First-principles data

formula & space group & system & method & remark & p-orbital spin population in the atom's PAW sphere [electrons] \\
\hline
wurtzite AlN & P6$_3$mc & germanium incorporated on the aluminum sublattice neighboring calcium incorporated on the aluminum sublattice, charge -1, spin 1/2, about C1 symmetry, nucleus: N with 3 Al at 1.87 to 1.89 Å and 1 Ge at 2.01 Å, 2.01 Å from the atom with the most spin & HSE06 & this charge is never the stable one & 0.067 \\
HfO2 & Pca21 & Sc on Hf's site next to Zr on Hf's site, charge 0, spin 1/2, about C1 symmetry, nucleus: O with 3 Hf at 2.04 to 2.16 Å, 2.74 Å from the atom with the most spin & HSE06 & the electron may be partly the host's own & 0.024 \\
α-Al$_2$O$_3$ & R-3c & zinc incorporated on the aluminum sublattice neighboring silicon incorporated on the aluminum sublattice, charge -1, spin 1/2, about C1 symmetry, nucleus: O with 3 Al at 1.79 to 1.91 Å, 2.36 Å from the atom with the most spin & HSE06 & this charge is never the stable one & 0.061 \\
wurtzite GaN & P6$_3$mc & gallium vacancy defect neighboring manganese incorporated on the gallium sublattice, charge +2, spin 5/2, about Cs symmetry, nucleus: N with 3 Ga at 1.93 Å, 3.89 Å from the atom with the most spin, mean of 2 alike & HSE06 & a state with opposed spins is lower; the ground state is unsure & 0.552 \\
monoclinic ZrO2 & P21/c & Al on Zr's site next to Ga on Zr's site, charge -1, spin 1/2, about C1 symmetry, nucleus: O with 1 Al at 1.95 Å and 2 Zr at 2.04 to 2.05 Å, 2.38 Å from the atom with the most spin & HSE06 & this charge is never the stable one & 0.095 \\
monoclinic Ga$_2$O$_3$ & - & germanium incorporated on the gallium sublattice neighboring beryllium incorporated on the gallium sublattice, charge +1, spin 1/2, on the Ga site with 4 O at a mean 1.84 Å and the Ga site with 4 O at a mean 1.84 Å, about C1 symmetry, nucleus: O with 1 Be at 1.60 Å and 2 Ga at 1.84 to 1.95 Å, 2.65 Å from the atom with the most spin & HSE06 & - & 0.026 \\